Zr6RuSi2 in #189
functional: r²SCAN-L
enthalpy of formation: -0.6 eV atom⁻¹

CrFePd5Pt in #38
functional: MACE-MPA-0 (machine-learned potential)
enthalpy of formation: -0.1 eV atom⁻¹

OsRuAl4 in Pmc21
functional: PET-OMat-S (machine-learned potential)
enthalpy of formation: -0.5 eV atom⁻¹

ordered Cd0.375Hg0.625O in #1
functional: N12
remark: doubtful: it includes the strain energy of another functional's geometry
enthalpy of formation: -0.5 eV atom⁻¹

Ca4PtAu in #123
functional: r²SCAN+D3(BJ)
enthalpy of formation: -0.7 eV atom⁻¹

MgSc4Ag in #123
functional: r²SCAN-L
remark: doubtful: it includes the strain energy of another functional's geometry
enthalpy of formation: -0.1 eV atom⁻¹

Ga4GeSb2Te in I-42m
functional: MACE-MPA-0 (machine-learned potential)
enthalpy of formation: -0.2 eV atom⁻¹

In2Ga4Te3SSe2 in #8
functional: r²SCAN+D3(BJ)
enthalpy of formation: -0.5 eV atom⁻¹